Computed values

Task: estimate the WC result for orthorhombic In3Al2As2Bi3 (Imm2) (remark: doubtful: it includes the strain energy of another functional's geometry).
Answer: heat of formation 0.0 eV per atom

Q: What does DFT-PBEsol give for BaSr4N2S2 (C2/m) (remark: without LO-TO splitting)?
A: The highest optical phonon frequency at Γ is 376 cm-1.

Q: What does r²SCAN+D3(BJ)-ATM give for triclinic Ba4Si2Se3S5 (P1) (remark: doubtful)?
A: The direction-averaged hole mass mh (harmonic mean) is 0.557 m₀.

Q: What does DFT-PBEsol give for rhombohedral Cs3K2AuSb2 (R-3m) (+1.2% biaxial strain in the (0001) plane) (remark: without LO-TO splitting)?
A: The highest optical phonon frequency at Γ is 165 cm-1.

Task: estimate the DFT-PBEsol result for tetragonal TiTa2N (P4/nmm) (remark: without LO-TO splitting).
Answer: highest optical phonon frequency at Γ 656 cm-1

Q: What does rigid-ion Morse (force field) give for MgSnO3 (P21/m) (-0.8% uniaxial strain along [010])?
A: The atomic volume is 13 Å3/atom.

Task: estimate the r²SCAN+D4 result for trigonal RaInO6I (P312).
Answer: atomic volume 17 Å3/atom

Q: What does hybrid DFT (HSE06) give for tetragonal LiCu2SbS4 (I-42m)?
A: The c13 is 44.68 GPa, the c33 is 77.71 GPa, the c44 is 34.18 GPa, the Poisson's ratio (Voigt–Reuss–Hill average) is 0.304, the polycrystalline longitudinal elastic wave velocity vl is 4.638 km s⁻¹ and the isotropic aggregate VS is 2.463 km s⁻¹.

Task: estimate the hybrid DFT (HSE06) result for hexagonal Rb3P (rubidium phosphide) (P63/mmc).
Answer: heat of formation -0.2 eV per atom

Task: estimate the rVV10 result for rhombohedral Rb4SSe (R-3m).
Answer: B0 17 GPa

Q: What does DFT (r2SCAN) give for Cu4AlSn (F-43m)?
A: The free-carrier plasma energy averaged over all directions is 6.338 eV and the direction-averaged ρλ is 12.30 10⁻¹⁶ Ω m².

Task: estimate the DFT-PBEsol result for tetragonal Ga5NP4 (I-4).
Answer: orientationally averaged refractive index in the long-wavelength limit 3.238

Task: estimate the N12 result for rhombohedral PdPbF6 (R-3) (remark: doubtful: it includes the strain energy of another functional's geometry).
Answer: heat of formation -1.8 eV per atom

Q: What does DFT (LDA) give for rhombohedral MgCdZnS3 (R3m)?
A: The calculated energy gap is 1.5 eV.

Q: What does hybrid DFT (HSE06) give for rhombohedral TlVF6 (R-3m)?
A: The heat of formation is -2.7 eV per atom.

Task: estimate the RPA@r²SCAN result for rhombohedral Al2HfN2 (R-3m).
Answer: heat of formation -1.0 eV per atom

Task: estimate the hybrid DFT (HSE06) result for FrNa2AsS4 (I-42m) (+1.5% biaxial strain in the (100) plane).
Answer: calculated smallest valence-to-conduction band gap at the same k-point 3.344 eV

Q: What does DFT-PBEsol give for rhombohedral InGaAl3N5 (R3m)?
A: The isotropic aggregate VS is 4.415 km s⁻¹ and the θD^el is 646.8 K.

Task: estimate the PET-OMat-S (machine-learned potential) result for rhombohedral Zr2PdAl3 (R-3m).
Answer: atomic volume 18 Å3/atom

Q: What does DFT-PBEsol give for tetragonal NaAgGa2Te4 (I-4) (-2.25% biaxial strain in the (001) plane, other dimensions held)?
A: The E_strained − E_unstrained is 8.702 meV atom⁻¹ and the mean in-plane stress σ∥ (positive = tensile) is -2.063 GPa.

Task: estimate the PET-OMat-S (machine-learned potential) result for tetragonal ZrPtPdZn (I-4m2) (remark: without LO-TO splitting).
Answer: highest optical phonon frequency at Γ 200 cm-1

Task: estimate the rev-vdW-DF2 result for monoclinic Ga3BNSb3 (Cm) (remark: doubtful: it includes the strain energy of another functional's geometry).
Answer: heat of formation 0.1 eV per atom

Task: estimate the evGW0@r²SCAN result for tetragonal CdZn5Te6 (P-4m2).
Answer: calculated energy gap 2.3 eV

Task: estimate the vdW-DF3-opt2 result for cubic CuGaAl (F-43m).
Answer: lowest ω_opt(Γ) (< 0 if imaginary) 185.4 cm-1

Q: What does DFT-PBEsol give for ScNiCoIn (F-43m) (on the lattice of ScIrCoIn)?
A: The net magnetization is 0.2 Bohr magnetons per atom.

Q: What does rSCAN give for cubic HfTi3C4 (Pm-3m)?
A: The heat of formation is -1.0 eV per atom.

Task: estimate the hybrid DFT (HSE06) result for trigonal MoSiGe (P3212) (at 3 GPa).
Answer: cell parameter a 4.650 Å, c-axis length 6.627 Å, ρ_calc 7.894 g/cc, avg. NN distance rNN 2.580 Å, minimum first-shell distance around Si 2.579 Å and distance from Si to its farthest first-shell neighbor 2.697 Å

Task: estimate the DFT-PBEsol result for NiP2 (Pnnm) (remark: doubtful: two programs disagree under PBEsol).
Answer: free-carrier plasma energy averaged over all directions 2.895 eV and direction-averaged ρλ 27.49 10⁻¹⁶ Ω m²

Task: estimate the DFT-PBEsol result for V2RhSi2 (P4/mbm).
Answer: atomic volume 13 Å3/atom

Task: estimate the WC result for orthorhombic Ga2Al2PSbAs2 (Fmm2).
Answer: heat of formation -0.3 eV per atom

Q: What does PET-OMAD-S (machine-learned potential) give for tetragonal RbScO2 (P4/nmm)?
A: The c44 is 23.81 GPa, the Poisson's ratio (Voigt–Reuss–Hill average) is 0.279, the polycrystalline longitudinal elastic wave velocity vl is 5.139 km s⁻¹, the isotropic aggregate VS is 2.843 km s⁻¹ and the θD^el is 364.9 K.

Task: estimate the PET-OMat-S (machine-learned potential) result for orthorhombic Ge5Se4Te (Immm) (remark: without LO-TO splitting).
Answer: highest optical phonon frequency at Γ 163 cm-1